formula	space group	case	method	remark	result
Y2Pt4NiGa3	C222	Cd substituting for Ga (8-fold site), 1 in 9	optB88-vdW	-	average DOS within approximately ±0.4 eV of the Fermi level 0.535 states/eV per atom
intermetallic Ta₂W₅	#166	-	r2SCAN meta-GGA	-	average volume per atom 16.4 A^3/atom
Y₂Rh₃Si (yttrium rhodium silicide)	#194	(101̄0)-oriented surface, slab thickness = 4.7 Å	r2SCAN meta-GGA	-	vacuum work function 3.27 eV
intermetallic NbIr₂Cu(100) surface	#139	slab thickness = 7.9 Å	optB86b-vdW	-	vacuum work function 4.83 eV
SrZn2AlSi	I4mm	(100) surface, 6.4 Å film	PET-MAD-S 1.6 (machine-learned potential)	-	specific surface energy 0.99 J m-2
Pd2Si	P31m	Ni substituting for Si (site 2 of 2), 1 in 9	DFT (PBEsol)	doubtful	ΔE_sub 2.48 eV
IrPt2Ni3Al6	P4mm	neutral Ni vacancy (next to 8 Al), 48-atom cell, from the pure elements	TM	doubtful: it includes the strain energy of another functional's geometry	formation energy E_f 1.38 eV
intermetallic CrCo₅(010) surface	#8	slab thickness = 6.2 Å	DFT (PBEsol)	doubtful: the cells may be in different spin or electronic states, so their differences needn't come from the stated change	specific surface energy 3.23 J m-2
intermetallic Sr₅Mg	#155	-	vdW-DF-C09	-	calculated Eg 0.00 eV
AgSn	I4/m	(110) surface, 22.5 Å film	DFT (PBEsol)	-	vacuum work function 4.21 eV
In₄Al₄As₅Sb₃	#8	P_As center (site 3 of 5), 1 out of 10	OFR2	doubtful: it includes the strain energy of another functional's geometry	ΔE_sub -0.02 eV
CrIrCo2	Cmcm	(001) surface, 8.0 Å film	DFT (PBEsol)	doubtful	vacuum work function 5.27 eV
Hf₂Zr₃C₅ (hafnium zirconium carbide)	#12	(100)-oriented surface, slab thickness = 4.7 Å	HSE06 hybrid DFT	-	average DOS within approximately ±0.2 eV of the Fermi level 0.674 states/eV per atom
FeRhSe₂ (iron rhodium selenide)	#115	-	rVV10	-	average DOS within approximately ±0.4 eV of the Fermi level 0.671 states/eV per atom; Hill-averaged shear modulus GH 24.91 GPa; Young's modulus (Voigt–Reuss–Hill average) 63.27 GPa; C11 121.6 GPa; C12 62.02 GPa; C13 22.45 GPa
Sc₄InSnC₂ (scandium indium tin carbide)	#187	(112̄0)-oriented surface, slab thickness = 6.6 Å	r2SCAN+SOC	-	calculated Eg 0.00 eV
intermetallic Ta₄Mo₃	#160	-	r2SCAN+SOC	-	average DOS within approximately ±0.4 eV of the Fermi level 0.819 states/eV per atom